Task: estimate the r2SCAN+U+rVV10 result for Fe2TlCsI8 in P-3, No. 147.
Answer: electron density of states mass 11 m_e, effective density of conduction states at 300 K 9.6e+20 per cm³, distance to the next conduction band of its spin 0.00 eV, hole mass 3.5 m_e, hole density of states mass 5.3 m_e and effective density of valence states at 300 K 3e+20 per cm³